At the optB88-vdW//r²SCAN+rVV10 level, dicarbonyl(cyclopentadienyl)cobalt adsorbed on a full inhibitor layer of aniline (bound by aniline → C6H6N* + ½ H2; 5.4 per nm²), less one molecule per cell, on Cu(111) (clean surface) (1.48 nm² periodic slab model) (remark: not checked against measurements) shows a molecular adsorption energy (negative if bound) of -0.59 eV. At the transition-state theory on optB88-vdW//r²SCAN+rVV10 level, bis(diethylamino)silane adsorbed on a full inhibitor layer of butanethiol (bound by BuSH → C4H9S* + ½ H2; 6.1 per nm²), less one molecule per cell, on bare W(110) (1.48 nm² cell, gas at 10 Pa) (remark: not checked against measurements; the reference layer relaxed to a lower form; with estimated vibrations) shows a log10 θ_mol,eq (fractional, non-reactive) at 250 °C of -7.5. At the ωB97M-V//r²SCAN+rVV10 level, the reaction O-H* + LaCp3 → O-La(C5H5)2* + CpH (LaCp3 = tris(cyclopentadienyl)lanthanum) at a full inhibitor layer of (dimethylamino)trimethylsilane (bound by SiMe3(NMe2) + H* → SiC3H9* + C2H7N; 2.5 per nm²) on amorphous HfO₂ with 6.7 OH/nm² (1.19 nm² periodic slab model) (remark: not checked against measurements; one patch of a glass that a learned potential made) shows an energy of the transition state with respect to the separated reactants of 0.89 eV, an activation barrier relative to the adsorbed state of 2.19 eV, a ΔE‡ shift of the TS level by the inhibitor (inhibited − uninhibited, best site on each) of 2.01 eV, a ΔE_rxn (separated reactants → adsorbed products) of 0.21 eV and an energy of the separated products relative to the separated reactants of -0.41 eV. According to transition-state theory on r²SCAN+rVV10, MoO2Cl2 adsorbed on a full inhibitor layer of (dimethylamino)dimethyl(octyl)silane (bound by SiMe2(nOct)(NMe2) → SiC12H28N* + ½ H2; 2.6 per nm²) on Mo(110) (clean surface) (1.54 nm² supercell, gas pressure 10 Pa) (remark: not checked against measurements; the adsorbed precursor is ionized, so this holds only at about one per cell; with estimated vibrations) has a log10 θ_mol,eq (fractional, non-reactive) at 400 °C of -3.1. At the r²SCAN+rVV10 level, the reaction [C4H11O3Si]H* + Ru(EtCp)2 → [C4H11O3Si]Ru(EtCp)* + EtCpH (Ru(EtCp)2 = bis(ethylcyclopentadienyl)ruthenium) at a full inhibitor layer of butyltrihydroxysilane (bound by Si(nBu)(OH)3 → SiC4H11O3* + ½ H2; 5.1 per nm²) on bare Ru(0001) (1.57 nm² cell) (remark: not checked against measurements; from a constrained structure, not a true saddle) shows an energy of the transition state with respect to the separated reactants of 4.42 eV and an activation barrier relative to the adsorbed state of 5.11 eV. At the r²SCAN+rVV10 level, the reaction O-[C3H9Si]* + Cu(hfac)2 → O-Cu(hfac)* + [C3H9Si]hfac (Cu(hfac)2 = bis(hexafluoroacetylacetonato)copper) at a full inhibitor layer of (dimethylamino)trimethylsilane (bound by SiMe3(NMe2) + H* → SiC3H9* + C2H7N; 2.8 per nm²) on amorphous SiO₂ with 4.1 OH/nm² (1.45 nm² periodic slab model) (remark: one patch of a glass that a learned potential made; the slab has a lower form) shows a shorter of the two reacting Si-O distances at the TS of 2.15 Å, a larger reactive Si-O separation at the transition state of 2.19 Å, a smallest of 3 reacting Cu–O interatomic distances at the saddle point of 1.97 Å and a reacting copper–oxygen distance at the transition state, longest of 3 of 2.30 Å. At the r²SCAN+rVV10 level, the reaction Si-H* + Ru(tmm)(CO)3 → Si-Ru(CO)3(tmm·H)* (Ru(tmm)(CO)3 = tricarbonyl(trimethylenemethane)ruthenium) at a full inhibitor layer of (dimethylamino)trimethylsilane (bound by SiMe3(NMe2) + H* → SiC3H9* + C2H7N; 3.4 per nm²) on Si(100)-2×1 fully covered by H–Si–Si–OH dimers with the same orientation along the row (1.18 nm² periodic slab model) (remark: not checked against measurements; a surface atom is drawn up, over an unknown barrier; an electron may have moved between the precursor and the surface; from a constrained structure, not a true saddle; its electronic state is in doubt; other bonds change too) shows an energy of the transition state with respect to the separated reactants of 6.01 eV, an activation barrier relative to the adsorbed state of 6.41 eV and a ΔE‡ shift of the TS level by the inhibitor (inhibited − uninhibited, best site on each) of 4.92 eV. According to transition-state theory on optB88-vdW//r²SCAN+rVV10, the reaction O-H* + MoO2(acac)2 → O-MoO(OH)(acac)2* (MoO2(acac)2 = bis(acetylacetonato)dioxomolybdenum) on hydroxylated m-ZrO₂(1̄11), bridging OH coverage 4.5 nm⁻² (1.33 nm² supercell, gas pressure 10 Pa) (remark: r2SCAN+rVV10 missed its lab check on sticking probabilities; crowded by its periodic images; includes a rearrangement of the surface; other bonds change too; the product can fall back, so it assumes a further step that takes 1 s; with estimated vibrations) has a base-10 logarithm of the per-site net rate in s⁻¹ at 150 °C, assuming no competing reactions of -2.5, a base-10 logarithm of the per-site net rate in s⁻¹ at 250 °C, assuming no competing reactions of -0.3, a base-10 logarithm of the per-site net rate in s⁻¹ at 350 °C, assuming no competing reactions of -1.8 and a base-10 logarithm of the per-site net rate in s⁻¹ at 450 °C, assuming no competing reactions of -4.0. At the transition-state theory on r²SCAN+rVV10 level, the reaction MoF6 → MoF5* + F* on (111) face of TiN with a complete NH adlayer in the bulk-continuation nitrogen sites (0.93 nm² supercell, gas pressure 10 Pa) (remark: this method missed its lab check on sticking probabilities; a structure isn't fully relaxed; crowded by its periodic images; the adsorbed molecule is an ion) shows an activation energy of the reaction from the adsorbed state, from the local Arrhenius slope at 250 °C of 1.13 eV, a log10 of the pre-exponential factor for the reaction from the adsorbed state in s⁻¹ at 250 °C of 9.6, a log10 k_fwd (k_fwd in s⁻¹, adsorbed reactant) at 250 °C of -1.3 and a log10 of the one-way (forward) rate per site in s⁻¹ at 250 °C, with no reverse reaction of -1.3. At the HSE06-D3(BJ)//r²SCAN+rVV10 level, the reaction N-H* + Ru(C6H6)(chd) → N-Ru(chd)(C6H6·H)* (Ru(C6H6)(chd) = (benzene)(1,3-cyclohexadiene)ruthenium) on β-Si3N4(0001) with 6.0 OH and 6.0 NH per nm² (1.50 nm² cell) (remark: r2SCAN+rVV10 missed its lab check on barriers; a lower path may exist; a structure isn't fully relaxed; other bonds change too; the saddle may be that of another motion; the slab has a lower form) shows an activation barrier relative to the adsorbed state of 3.12 eV and an energy of the transition state with respect to the separated reactants of 2.33 eV. According to transition-state theory on rev-vdW-DF2//r²SCAN+rVV10, the reaction [C6H5O3P]H* + MoCl5 → [C6H5O3P]MoCl4* + HCl at a full inhibitor layer of phenylphosphonic acid (bound by PhPO3H2 + OH* → PC6H6O3* + H2O; 3.6 per nm²) on amorphous Al₂O₃ with 7.2 OH/nm² (1.11 nm² supercell, gas pressure 10 Pa) (remark: not checked against measurements; one patch of a glass that a learned potential made; the slab has a lower form; with estimated vibrations) has an activation energy of the reaction from the adsorbed state, from the local Arrhenius slope at 400 °C of 2.10 eV, a log10 k_fwd (k_fwd in s⁻¹, adsorbed reactant) at 400 °C of -5.4 and a log10 of the reactive uptake coefficient at 400 °C of -16.8. At the RPBE//r²SCAN+rVV10 level, the reaction C4H7O* → C3H7* + CO* at a full inhibitor layer of butanal (bound by butanal → C4H7O* + ½ H2; 5.4 per nm²) on Pt(111) (clean surface) (1.67 nm² periodic slab model) (remark: r2SCAN+rVV10 missed its lab check on layers' densities and losses; other bonds change too; the products may lie far above their lowest places; the reference surface relaxed to a lower form) shows an energy change of reaction, with the products still adsorbed of 0.65 eV.